{"formula": "Y9C", "sg": "P63/mmc", "xc": "r2SCAN", "remark": "the magnetic order is undecided", "maximum magnetic moment on an individual atom [μ_B]": 0.43, "spontaneous magnetization [T]": 0.23, "magnitude of the spin polarisation P at the Fermi energy [%]": 40, "lowest energy among non-FM spin configurations, referenced to FM [meV per magnetic atom]": 3}
{"formula": "Nb6Mn6ZnGaSi4", "sg": "P-62m", "xc": "r2SCAN", "maximum magnetic moment on an individual atom [μ_B]": 3.29, "spontaneous magnetization [T]": 0.74, "magnitude of the spin polarisation P at the Fermi energy [%]": 51, "lowest energy among non-FM spin configurations, referenced to FM [meV per magnetic atom]": 22}
{"formula": "SrCoPd", "sg": "P21/m", "xc": "r2SCAN", "remark": "the magnetic order is undecided", "maximum magnetic moment on an individual atom [μ_B]": 2.00, "spontaneous magnetization [T]": 0.32, "magnitude of the spin polarisation P at the Fermi energy [%]": 44, "lowest energy among non-FM spin configurations, referenced to FM [meV per magnetic atom]": 0.0}
{"formula": "cubic Sc3TiPd4Sb4", "sg": "P-43m", "xc": "r2SCAN", "remark": "the magnetic order is undecided", "maximum magnetic moment on an individual atom [μ_B]": 0.91, "spontaneous magnetization [T]": 0.04, "magnitude of the spin polarisation P at the Fermi energy [%]": 69, "lowest energy among non-FM spin configurations, referenced to FM [meV per magnetic atom]": 3}
{"formula": "monoclinic Ti3NbAs5", "sg": "Cm", "xc": "r²SCAN+rVV10", "remark": "the magnetic order is undecided", "maximum magnetic moment on an individual atom [μ_B]": 0.22, "spontaneous magnetization [T]": 0.01, "magnitude of the spin polarisation P at the Fermi energy [%]": 2, "lowest energy among non-FM spin configurations, referenced to FM [meV per magnetic atom]": 2}
{"formula": "layered LiTiO2", "xc": "r2SCAN", "remark": "the magnetic order is undecided", "maximum magnetic moment on an individual atom [μ_B]": 0.65, "spontaneous magnetization [T]": 0.00, "magnitude of the spin polarisation P at the Fermi energy [%]": 0.00, "lowest energy among non-FM spin configurations, referenced to FM [meV per magnetic atom]": -4}
{"formula": "rhombohedral Nd6TcO12", "sg": "R-3", "xc": "r2SCAN", "remark": "4f moments left out; the magnetic order is undecided", "maximum magnetic moment on an individual atom [μ_B]": 0.57, "spontaneous magnetization [T]": 0.04, "lowest energy among non-FM spin configurations, referenced to FM [meV per magnetic atom]": 1}
{"formula": "orthorhombic Pt2TiGe", "sg": "Pmm2", "xc": "r2SCAN", "remark": "the magnetic order is undecided", "maximum magnetic moment on an individual atom [μ_B]": 0.07, "spontaneous magnetization [T]": 0.00, "magnitude of the spin polarisation P at the Fermi energy [%]": 3, "lowest energy among non-FM spin configurations, referenced to FM [meV per magnetic atom]": 2}
{"formula": "tetragonal TiNiPd6Te", "sg": "I4/mmm", "xc": "r2SCAN", "remark": "the magnetic order is undecided", "maximum magnetic moment on an individual atom [μ_B]": 1.25, "spontaneous magnetization [T]": 0.11, "magnitude of the spin polarisation P at the Fermi energy [%]": 49, "lowest energy among non-FM spin configurations, referenced to FM [meV per magnetic atom]": 2}
{"formula": "Mn2AgAl", "sg": "Fm-3m", "xc": "r2SCAN", "remark": "the magnetic order is undecided", "maximum magnetic moment on an individual atom [μ_B]": 3.98, "spontaneous magnetization [T]": 1.45, "magnitude of the spin polarisation P at the Fermi energy [%]": 30, "lowest energy among non-FM spin configurations, referenced to FM [meV per magnetic atom]": 1}
{"formula": "triclinic W2FePd", "sg": "P-1", "xc": "r2SCAN", "maximum magnetic moment on an individual atom [μ_B]": 3.30, "magnitude of the spin polarisation P at the Fermi energy [%]": 30}
{"formula": "FeSi2", "sg": "Pmmn", "xc": "r2SCAN", "maximum magnetic moment on an individual atom [μ_B]": 0.96, "magnitude of the spin polarisation P at the Fermi energy [%]": 0.00}
{"formula": "NiCoScF7", "sg": "P21/c", "xc": "r²SCAN+U", "maximum magnetic moment on an individual atom [μ_B]": 2.64, "spontaneous magnetization [T]": 0.00, "lowest energy among non-FM spin configurations, referenced to FM [meV per magnetic atom]": -14}
{"formula": "orthorhombic Ca3Ru", "sg": "Cmcm", "xc": "r2SCAN", "maximum magnetic moment on an individual atom [μ_B]": 0.16, "spontaneous magnetization [T]": 0.00, "magnitude of the spin polarisation P at the Fermi energy [%]": 0.00, "lowest energy among non-FM spin configurations, referenced to FM [meV per magnetic atom]": -37}
{"formula": "orthorhombic Ca3IrO5", "sg": "Pnma", "xc": "r2SCAN", "remark": "the magnetic order is undecided", "maximum magnetic moment on an individual atom [μ_B]": 0.47, "spontaneous magnetization [T]": 0.10, "magnitude of the spin polarisation P at the Fermi energy [%]": 100, "lowest energy among non-FM spin configurations, referenced to FM [meV per magnetic atom]": 1}
{"formula": "rhombohedral TiMo6Mn", "sg": "R-3m", "xc": "PBEsol", "remark": "the magnetic order is undecided", "maximum magnetic moment on an individual atom [μ_B]": 0.39, "spontaneous magnetization [T]": 0.03, "magnitude of the spin polarisation P at the Fermi energy [%]": 6, "lowest energy among non-FM spin configurations, referenced to FM [meV per magnetic atom]": 2}
{"formula": "triclinic YAgTa2Te6", "sg": "P-1", "xc": "r²SCAN+rVV10", "maximum magnetic moment on an individual atom [μ_B]": 0.23, "spontaneous magnetization [T]": 0.00, "magnitude of the spin polarisation P at the Fermi energy [%]": 0.00}
{"formula": "LiPbNdIrO6", "sg": "P21", "xc": "r²SCANh", "remark": "4f moments left out", "maximum magnetic moment on an individual atom [μ_B]": 1.07, "spontaneous magnetization [T]": 0.00, "lowest energy among non-FM spin configurations, referenced to FM [meV per magnetic atom]": -79}
{"formula": "monoclinic CrVF7", "sg": "P21/c", "xc": "r²SCAN+U+rVV10", "maximum magnetic moment on an individual atom [μ_B]": 2.39, "spontaneous magnetization [T]": 0.00, "lowest energy among non-FM spin configurations, referenced to FM [meV per magnetic atom]": -4}
{"formula": "orthorhombic TaFe2B4", "sg": "Immm", "xc": "r2SCAN", "maximum magnetic moment on an individual atom [μ_B]": 1.96, "spontaneous magnetization [T]": 0.00, "magnitude of the spin polarisation P at the Fermi energy [%]": 0.00, "lowest energy among non-FM spin configurations, referenced to FM [meV per magnetic atom]": -63}
{"formula": "monoclinic Fe3TiO6", "sg": "Cm", "xc": "r²SCAN+U", "maximum magnetic moment on an individual atom [μ_B]": 3.93, "spontaneous magnetization [T]": 0.41, "lowest energy among non-FM spin configurations, referenced to FM [meV per magnetic atom]": -53}
{"formula": "orthorhombic V2Mn3Ge", "sg": "Cmmm", "xc": "r2SCAN", "maximum magnetic moment on an individual atom [μ_B]": 3.30, "spontaneous magnetization [T]": 0.70, "magnitude of the spin polarisation P at the Fermi energy [%]": 77}
{"formula": "CaCrSb", "sg": "P4/nmm", "xc": "r²SCANh", "maximum magnetic moment on an individual atom [μ_B]": 3.98, "spontaneous magnetization [T]": 0.00}
{"formula": "monoclinic NiB2O4", "sg": "C2/c", "xc": "r²SCAN+U", "maximum magnetic moment on an individual atom [μ_B]": 1.71, "spontaneous magnetization [T]": 0.00, "lowest energy among non-FM spin configurations, referenced to FM [meV per magnetic atom]": -3}